orthorhombic hafnia (HfO2) in Pca2_1, C–C complex (CO–CO), charge -1, spin 1/2, on the O site with 4 Hf at a mean 2.18 Å and the O site with 4 Hf at a mean 2.18 Å, about C1 symmetry, nucleus: Hf with 6 O at 2.04 to 2.26 Å and 1 C at 2.45 Å, 3.55 Å from the atom with the most spin, mean of 2 alike by hybrid DFT (HSE06) (remark: hardly checked against measurements for such a metal; the electron may be partly the host's own; the orbital term is left out, and may be large; the isotropic part lacks core polarization) → principal component of A(¹⁷⁷Hf) with the smallest absolute value 78.4 MHz, ¹⁷⁷Hf A-tensor eigenvalue of intermediate magnitude 80.7 MHz, ¹⁷⁷Hf HFC principal value Aii (greatest in magnitude) 97.0 MHz